First-principles data

According to r²SCAN, La3Rh4As4 (Immm, no. 71) has a unscreened plasma energy of free electrons of 2.27 eV, a least unscreened plasma energy over polarisations of 2.18 eV, a lowest plasmon of 14.39 eV, a sunlight absorbed by an opaque piece of 52 %, a daylight through a 10 nm film of 27 % and a width of hyperbolic range of 0.00 eV. At the r²SCAN level, HfNbN (P4/nmm, no. 129) shows a unscreened plasma energy of free electrons of 4.56 eV, a least unscreened plasma energy over polarisations of 4.33 eV, a lowest plasmon of 15.47 eV, a plasmonic quality −ε1/ε2 at 633 nm of 0.67, a sunlight absorbed by an opaque piece of 40 % and a daylight through a 10 nm film of 42 %. According to r²SCAN, Mg3IrPd2In3 (P-62m, no. 189) has a unscreened plasma energy of free electrons of 4.72 eV, a least unscreened plasma energy over polarisations of 4.45 eV, a lowest plasmon of 12.39 eV, a plasmonic quality −ε1/ε2 at 633 nm of 0.72, a sunlight absorbed by an opaque piece of 34 % and a daylight through a 10 nm film of 33 %. According to r²SCAN, Pd8Sn2B (Immm, no. 71) has a unscreened plasma energy of free electrons of 5.35 eV, a least unscreened plasma energy over polarisations of 4.37 eV, a plasmonic quality −ε1/ε2 at 633 nm of 0.38, a sunlight absorbed by an opaque piece of 35 %, a daylight through a 10 nm film of 29 % and a width of hyperbolic range of 0.00 eV. At the r²SCAN level, LuPd2Si (Pnma, no. 62) shows a unscreened plasma energy of free electrons of 2.69 eV, a least unscreened plasma energy over polarisations of 2.24 eV, a lowest plasmon of 16.10 eV, a sunlight absorbed by an opaque piece of 47 %, a daylight through a 10 nm film of 25 % and a width of hyperbolic range of 0.00 eV. According to r²SCAN, Sc2Rh5SiB2 (P4/mbm, no. 127) has a unscreened plasma energy of free electrons of 3.21 eV, a least unscreened plasma energy over polarisations of 1.39 eV, a lowest plasmon of 16.29 eV, a sunlight absorbed by an opaque piece of 48 %, a daylight through a 10 nm film of 24 % and a width of hyperbolic range of 0.00 eV. According to r²SCAN, Fe2Al (Cmcm) has a unscreened plasma energy of free electrons of 5.33 eV, a least unscreened plasma energy over polarisations of 5.01 eV, a lowest plasmon of 18.30 eV, a plasmonic quality −ε1/ε2 at 633 nm of 0.26, a sunlight absorbed by an opaque piece of 37 % and a daylight through a 10 nm film of 32 %. According to r²SCAN, Y3Ni3Cu (Cmcm) has a unscreened plasma energy of free electrons of 2.97 eV, a least unscreened plasma energy over polarisations of 1.95 eV, a lowest plasmon of 13.11 eV, a plasmonic quality −ε1/ε2 at 633 nm of 0.07, a sunlight absorbed by an opaque piece of 39 % and a daylight through a 10 nm film of 24 %. According to r²SCAN, Rh2CuZn3 (Cmmm) has a unscreened plasma energy of free electrons of 4.81 eV, a least unscreened plasma energy over polarisations of 4.45 eV, a lowest plasmon of 14.36 eV, a plasmonic quality −ε1/ε2 at 633 nm of 0.17, a sunlight absorbed by an opaque piece of 41 % and a daylight through a 10 nm film of 25 %. At the r²SCAN level, SrNbGe3 (P63/mmc) shows a unscreened plasma energy of free electrons of 3.06 eV, a least unscreened plasma energy over polarisations of 2.74 eV, a lowest plasmon of 15.33 eV, a sunlight absorbed by an opaque piece of 49 %, a daylight through a 10 nm film of 24 % and a width of hyperbolic range of 0.00 eV. According to r²SCAN, TaCoP2 (Pnma, no. 62) has a unscreened plasma energy of free electrons of 3.29 eV, a least unscreened plasma energy over polarisations of 2.32 eV, a lowest plasmon of 21.89 eV, a sunlight absorbed by an opaque piece of 50 %, a daylight through a 10 nm film of 25 % and a width of hyperbolic range of 0.00 eV. At the r²SCAN level, Y3Ag4Ge4 (Immm, no. 71) shows a unscreened plasma energy of free electrons of 2.98 eV, a least unscreened plasma energy over polarisations of 2.18 eV, a lowest plasmon of 14.34 eV, a sunlight absorbed by an opaque piece of 51 %, a daylight through a 10 nm film of 24 % and a width of hyperbolic range of 0.00 eV.